formula & space group & theory & result \\
\hline
tetragonal SrAu₂F₈ & I422 & r2SCAN & basal-plane hole effective mass 3.5 m0; c-axis hole mass m_h,c 6.2 m0 \\
hexagonal Nd₃WO₆(BO₃) & P6₃ & r2SCAN & basal-plane hole effective mass 14 m0; c-axis hole mass m_h,c 2.1 m0 \\
triclinic C₁₅H₁₅F₂N₃O₄S & P1̄ & r2SCAN+rVV10 & hole effective mass at 20° from the normal to the ac plane 6.3 m0; hole effective mass m_h* at 10° to the [101̄] axis 8.7 m0; hole effective mass m_h* at 14° to the [111] axis 36 m0 \\
monoclinic Tl₂YAcSe₄ & P2/m & r2SCAN+rVV10 & hole effective mass at 3 degrees from the direction perpendicular to the ab plane 0.21 m0; hole mass m_h (⊥ to that direction) 0.45 m0 \\